{"formula": "Al2ZnS4", "sg": "Fd-3m", "xc": "a fit to the RPA's screening (on r2SCAN's bands)", "reciprocal screening length [Å⁻¹]": 1.30}
{"formula": "Al3ZnAs3S", "sg": "Pmn21", "xc": "HSEsol", "calculated band-gap energy [eV]": 2.29}